First-principles data

Task: estimate the PBEsol result for a neutral antimony vacancy (VSb) (site 1 of 4) in Ga₂AlSb₃ (space group Pmm2) (24-atom cell).
Answer: computed energy of the lowest unoccupied state relative to the highest occupied state 0.000 eV

Q: What does PBEsol give for a (110)-oriented surface of BaSr₂Zn (space group P4mm) (5.7 Å film)?
A: The electron work function is 2.61 eV.

Q: What does PBEsol give for Sr3Al2SnO9 (space group P-3m1)?
A: The E_form is -2.59 eV/atom.

Task: estimate the HSE06 result for the (110) surface of NiCuAl2 (space group Fm-3m) (10.3 Å film) (remark: doubtful).
Answer: DOS within ~0.2 eV of E_F 0.267 states/eV per atom